{"formula": "monoclinic (P21/c) Hf0.5Zr0.5O2 with Ga on 9.38% of the cation sites and V on 9.38% of the cation sites", "case": "stress-free, one quasi-random Hf13Zr13Ga3V3O64 cell", "xc": "PBEsol", "remark": "not checked against measurements", "calculated band gap (counting any defect levels) [eV]": 2.00}
{"formula": "[WO2(H3SiO4)(OH)(H2O)2](aq)", "case": "octahedral, singlet, ligand bound by 1 O, protonated at O ×3; ligand, in any protonation state: silicate", "xc": "ωB97M-V/SMD//B3LYP-D4 with 12 explicit outer waters", "total intrinsic atomic orbital charge on the outer waters [e]": 0.27}
{"formula": "reaction Ta((CH3)3CN)(N(CH3)2)3(NH2)* → Ta((CH3)3CN)(N(CH3)2)2(NH2)* + N(CH3)2* on N-terminated ε-TaN(10-11)", "xc": "harmonic transition-state theory on optB88-vdW//rev-vdW-DF2", "remark": "the same calculation in rev-vdW-DF2 missed its lab check on barriers", "log10 of the forward rate constant in s⁻¹ (200 °C)": 6.1, "log10 of the forward rate constant in s⁻¹ (300 °C)": 7.1, "log10 of the forward rate constant in s⁻¹ (400 °C)": 7.8, "log10 of the backward rate constant in s⁻¹ (300 °C, per site at unit coverages)": -5.3}
{"formula": "hydroxylated bixbyite In2O3(111), with 3.4 bridging OH per nm², after adsorbing 2.3 HF per nm²", "case": "removal of one surface atom as H2O(g), 1.78 nm² cell", "xc": "rev-vdW-DF2//r²SCAN+rVV10", "remark": "not checked against measurements; a rebuilt layer, which a real surface needn't reach; an upper bound", "removal energy (at the easiest site found, with any ligands taken from the surface) [eV]": 1.16}